Calculations on a Ru interstitial ($\mathrm{Ru_{i}}$) in tausonite (strontium titanium trioxide) with r2SCAN with HSE06 band edges (remark: a lower state may be missing; such peaks were too low in GaN) yield a PL band maximum ħω_max for radiative capture of a VBM hole in charge state +1 of 1.17 eV.